## the aqueous cleavage of the Si-N bond of SiF3-N(CH3)SiH3 (a cluster model of SiCN) by OH⁻, 3 further explicit waters, etchant at 1 mol/L, associative path
ωB97M-V/C-PCM//B3LYP-D4 results
remark: this method missed its lab check; in ωB97M-V/SMD it lies below a neighboring minimum, so is no barrier from that side
free energy of the third activated complex (H transfer) relative to the sum of the individual reactant free energies at 25 °C: -28.2 kJ/mol
free energy of the Si–N bond-breaking transition state TS4 relative to the isolated reactants at 25 °C: -47.3 kJ/mol

## aqueous cleavage of the Si-Si bond of Si(OSiH3)2(SiH3)-SiH3 (a cluster model of silicon under its native oxide) by F⁻, associative pathway, 3 additional explicit waters, etchant concentration 1 mol/L
LC-ωPBE-D3(BJ)/SMD//B3LYP-D4 results
remark: this method missed its lab check
ΔG‡ for Si-O bond formation via TS3 measured from the separated reactants at 25 °C: 83.3 kJ/mol
free energy of the third intermediate, with the bond cleaved and a new group attached to the centre, with respect to the isolated reactants at 25 °C: 79.0 kJ/mol

## Mo-N scission by H3PO4 at an oxidized Mo nitride surface (aqueous, cluster model MoO2(OH)-NHMoO2OH), plus 3 explicit H2O, etchant conc. 1 M, route beginning with attachment of the incoming group to the metal
r2SCAN-D4/SMD//B3LYP-D4 results
remark: this method missed its lab check; no saddle was found, so a constrained structure stands in for it; includes the metal's uptake of water; the metal may hold too few waters; forms with a further bridge, which can be much lower, were left out
Gibbs energy ΔG of the Mo–N bond-breaking transition state TS3 at 25 °C referenced to infinitely separated reactants: -29.6 kJ/mol

## the aqueous cleavage of the Si-P bond of SiF3-PH2 (a cluster model of phosphorus-doped silicon) by OH⁻, 3 further explicit waters, etchant at 1 mol/L, associative path
r2SCAN-D4/SMD//B3LYP-D4 results
remark: this method missed its lab check; in ωB97M-V/SMD it lies below a neighboring minimum, so is no barrier from that side
free energy of the third activated complex (H transfer) relative to the sum of the individual reactant free energies at 25 °C: -47.3 kJ/mol

## breaking of the Sn-O bond by aqueous F⁻ in tin silicate modeled as the cluster SnF3-OSi(OH)3, plus 3 explicit H2O, etchant conc. 1 M, route beginning with attachment of the incoming group to the metal
LC-ωPBE-D3(BJ)/SMD//B3LYP-D4 results
remark: this method missed its lab check; no saddle was found, so a constrained structure stands in for it; includes the metal's uptake of water; the metal may hold too few waters; forms with a further bridge, which can be much lower, were left out
Gibbs energy ΔG of the Sn–O bond-breaking transition state TS3 at 25 °C referenced to infinitely separated reactants: -87.7 kJ/mol

## wet-etch step in which aqueous HF2⁻ breaks the Ta-O bond of the Ta2O5 cluster model TaO(OH)2-OTaO(OH)2, no further explicit waters, etchant at 1 mol/L, a path on which the metal first binds the new group
LC-ωPBE-D3(BJ)/SMD//B3LYP-D4 results
remark: this method missed its lab check; no saddle was found, so a constrained structure stands in for it; includes the metal's uptake of water; the metal may hold too few waters; with so few waters the separated reactants lie too high, so the etchant seems too reactive; forms with a further bridge, which can be much lower, were left out
Gibbs energy ΔG of the Ta–O bond-breaking transition state TS3 at 25 °C referenced to infinitely separated reactants: -57.7 kJ/mol

## rupture of the Si-O bond in Si(OH)3-OC(O)CH3, a deposited SiO2 cluster model, by HF (aq), associative pathway, 3 additional explicit waters, etchant concentration 1 mol/L
r2SCAN-D4/SMD//B3LYP-D4 results
remark: this method missed its lab check; in ωB97M-V/SMD it lies below a neighboring minimum, so is no barrier from that side
Gibbs free energy of TS3 (Si-O bond cleavage and H transfer) relative to the separated reactants at 25 °C: -3.9 kJ/mol

## the aqueous cleavage of the Si-N bond of Si(NH2)2(OH)-NHSiH3 (a cluster model of silicon nitride) by F⁻, 4 further explicit waters, etchant at 1 mol/L, associative path
ωB97M-V/C-PCM//B3LYP-D4 results
remark: this method missed its lab check; in ωB97M-V/SMD it lies below a neighboring minimum, so is no barrier from that side
Gibbs free energy of TS3 (Si-N bond cleavage and H transfer) relative to the separated reactants at 25 °C: 56.1 kJ/mol

## SiF3–OSi(OH)3 + H3O⁺(aq) (Si–O acid hydrolysis, SiO2 cluster model), associative pathway, 2 additional explicit waters, etchant concentration 1 mol/L
PBE0-D3(BJ)/SMD//B3LYP-D4 results
remark: this method missed its lab check; in ωB97M-V/SMD it lies below a neighboring minimum, so is no barrier from that side; probably too high, as the hydronium must stay beside the bond
free energy of the third activated complex (H transfer) relative to the sum of the individual reactant free energies at 25 °C: 63.2 kJ/mol
G(TS4) − G(separated reactants) for H transfer at 25 °C: 66.6 kJ/mol

## Si-N bond breaking by 2 HF (aqueous, Si3N4 cluster model Si(OH)F2-NHSiH3), 1 M pre-complexed etchant, +3 explicit H2O, associative route
ωB97M-V/SMD//B3LYP-D4 results
remark: this method missed its lab check; no saddle was found, so a constrained structure stands in for it
Gibbs energy ΔG of the Si–N bond-breaking transition state TS3 at 25 °C referenced to infinitely separated reactants: -2.1 kJ/mol

## reaction of HF with SiF3–NHBH2 (model compound for SiBN) that cleaves the Si–N linkage in aqueous solution, associative pathway, 3 additional explicit waters, etchant concentration 1 mol/L
LC-ωPBE-D3(BJ)/SMD//B3LYP-D4 results
remark: this method missed its lab check; in ωB97M-V/SMD it lies below a neighboring minimum, so is no barrier from that side
Gibbs energy ΔG of the Si–N bond-breaking transition state TS3 at 25 °C referenced to infinitely separated reactants: 25.9 kJ/mol